Simulation summary

PdInTiTe3 (space group #11) / r2SCAN+rVV10 / Pd 4d partial density of states at the Fermi level per eV per Pd atom 0.45 / In 5s partial density of states at the Fermi level per eV per In atom 0.15 / In 5p partial density of states at the Fermi level per eV per In atom 0.059 / Ti 3d partial density of states at the Fermi level per eV per Ti atom 0.65 / Te 5s partial density of states at the Fermi level per eV per Te atom 0.009 / Te 5p partial density of states at the Fermi level per eV per Te atom 0.34
Ce6Mg23Ge (space group #225) / r²SCAN / Ce 5d partial density of states at the Fermi level per eV per Ce atom 1.36 / Ce 4f partial density of states at the Fermi level per eV per Ce atom 0.38 / Ge 4s partial density of states at the Fermi level per eV per Ge atom 0.012 / Ge 4p partial density of states at the Fermi level per eV per Ge atom 0.13
Pd2AgCd3 (space group #123) / r²SCAN / Pd 4d partial density of states at the Fermi level per eV per Pd atom 0.20 / Ag 4d partial density of states at the Fermi level per eV per Ag atom 0.034 / Cd 4d partial density of states at the Fermi level per eV per Cd atom 0.007
MgCu4Sb2 (space group #136) / r²SCAN / Cu 3d partial density of states at the Fermi level per eV per Cu atom 0.081 / Sb 5s partial density of states at the Fermi level per eV per Sb atom 0.039 / Sb 5p partial density of states at the Fermi level per eV per Sb atom 0.32
Ta6MnFe5 (space group #71) / r²SCAN / Ta 5d partial density of states at the Fermi level per eV per Ta atom 0.59 / Mn 3d partial density of states at the Fermi level per eV per Mn atom 0.50 / Fe 3d partial density of states at the Fermi level per eV per Fe atom 0.55
ordered Sr0.05Ca0.95 (space group #123) / r²SCAN / Sr 4d partial density of states at the Fermi level per eV per Sr atom 1.30 / Ca 3d partial density of states at the Fermi level per eV per Ca atom 0.87
Ca5Pt2Au2 (space group #64) / r²SCAN / Ca 3d partial density of states at the Fermi level per eV per Ca atom 0.36 / Pt 5d partial density of states at the Fermi level per eV per Pt atom 0.13 / Au 5d partial density of states at the Fermi level per eV per Au atom 0.025
Ac4RhPtBr2 (space group #10) / r2SCAN+rVV10 / Ac 6d partial density of states at the Fermi level per eV per Ac atom 0.68 / Ac 5f partial density of states at the Fermi level per eV per Ac atom 0.11 / Rh 4d partial density of states at the Fermi level per eV per Rh atom 0.063 / Pt 5d partial density of states at the Fermi level per eV per Pt atom 0.040 / Br 4p partial density of states at the Fermi level per eV per Br atom 0.036